Simulation summary

| Formula | Space group | System | Method | Remark | Result |
|---|---|---|---|---|---|
| m-Hf0.5Zr0.5O2 (100) slab in vacuum (P21/c, 6 cation layers) | - | alternating Hf and Zr planes, 1 O per surface per 27 Å² cell replaced by 2 F each | LDA on r²SCAN+rVV10 geometries | not checked against measurements | γ_surf (mean of both faces, relative to the crystal and free HF and H2O at 0 K) 0.5 J/m^2; ΔE vs. bulk m-phase (P21/c) and free HF and H2O at 0 K 136.1 meV per cation; reaction energy relative to the bare film per O replaced by 2 F, consuming HF and releasing H2O (negative if favorable) -2.467 eV; magnitude of the vacuum-level step across the film 0.11 eV |
| m-ZrO2 (-111) slab in vacuum (P21/c, 2 cation layers) | - | O → 2 F substitution, 4 per 44 Å² on each side | PBEsol on r²SCAN+rVV10 geometries | not checked against measurements; it may have no barrier to the lower form; only metastable | γ_surf (mean of both faces, relative to the crystal and free HF and H2O at 0 K) -0.9 J/m^2; ΔE vs. bulk m-phase (P21/c) and free HF and H2O at 0 K -614.1 meV per cation; reaction energy relative to the bare film per O replaced by 2 F, consuming HF and releasing H2O (negative if favorable) -1.346 eV; magnitude of the vacuum-level step across the film 0.05 eV |
| polar o-phase (Pca21) HfO2 (010) film with 6 layers of metal ions and vacuum on both sides | - | unpassivated film, in-plane lattice biaxially strained by +1.5%, c is the polar axis | HSE06 on r²SCAN+rVV10 geometries | not checked against measurements; it may have no barrier to the lower form; only metastable | γ_surf (mean of both faces, relative to the equally strained crystal) 1.9 J/m^2; excess energy over the strain-free bulk monoclinic polymorph (P21/c) 610.8 meV per cation; magnitude of the vacuum-level step across the film 0.00 eV |
| free-standing (10-11) film of 4 cation layers cut from hexagonal (P-3m1) La2O3 | - | clean slab, indexed to a 3.9 × 3.9 × 6.1 Å bulk cell | r²SCAN+rVV10 | not checked against measurements | γ_surf (mean of both faces) 1.5 J/m^2; energy relative to the bulk hexagonal (P-3m1) phase 641.8 meV per cation; magnitude of the vacuum-level step across the film 0.01 eV |
| freestanding (01-12)-oriented α-Al2O3 (corundum structure, R-3c) film 8 cation layers thick | - | 1 adsorbed H2O per face per 24 Å² surface unit cell, indices based on a 4.8 × 4.8 × 13.0 Å unit cell | one-shot HSE06 on r²SCAN+rVV10 orbitals and geometries | the same calculation in r2SCAN+rVV10 missed its lab check | γ_surf (mean of both faces, relative to the crystal and free H2O at 0 K) 0.8 J/m^2; ΔE_ads per H2O vs. the bare slab (exothermic if negative) -1.466 eV |
| free-standing (0001) film of 6 cation layers cut from layered hexagonal (P63/mmc) GaN | - | clean slab, indexed to a 3.3 × 3.3 × 4.7 Å bulk cell | r²SCAN+rVV10 | not checked against measurements | γ_surf (mean of both faces) 0.6 J/m^2; total energy minus that of bulk wurtzite (B4, P63mc) 618.1 meV per cation; energy of the crystal that it was cut from relative to the bulk wurtzite (P63mc) phase 491.3 meV per cation; magnitude of the vacuum-level step across the film 0.01 eV |
| I41/amd TiO2 (anatase) as a freestanding (112) slab 4 cation layers thick | - | adsorbate-free | LDA on r²SCAN+rVV10 geometries | not checked against measurements | γ_surf (mean of both faces) 1.1 J/m^2; magnitude of the vacuum-level step across the film 0.00 eV |
| Al3Ti | I4/mmm | (213) surface, outer planes as cut: Al/Al/Al/Ti at depths of 0.0/0.4/0.7/1.1 Å, axes: 3.8 × 3.8 × 8.6 Å | rev-vdW-DF2 | not checked against measurements | γ_surf (at mid-range chemical potentials) 1.8 J/m^2; γ_surf (Al-poor limit) 1.9 J/m^2; γ_surf (Al-rich limit) 1.7 J/m^2 |
| free-standing wurtzite (P6_3mc) AlN(10-10) slab with 6 cation layers | - | (2×1) surface cell of 31 Å², 2 NH3 adsorbed per side | r²SCAN+rVV10 | not checked against measurements | γ_surf (mean of both faces, relative to the crystal and free NH3 at 0 K) 0.1 J/m^2; relative energy (bulk P63mc wurtzite plus free NH3 at 0 K set to zero) 9.6 meV per cation; ΔE_ads per NH3 vs. the bare slab (exothermic if negative) -2.485 eV |
| free-standing wurtzite (P6_3mc) ZnO(10-10) slab with 6 cation layers | - | (2×1) surface cell of 34 Å², 3 H2O adsorbed per side | LDA on r²SCAN+rVV10 geometries | the same calculation in r2SCAN+rVV10 missed its lab check | γ_surf (mean of both faces, relative to the crystal and free H2O at 0 K) -1.0 J/m^2; ΔE_ads per H2O vs. the bare slab (exothermic if negative) -1.472 eV |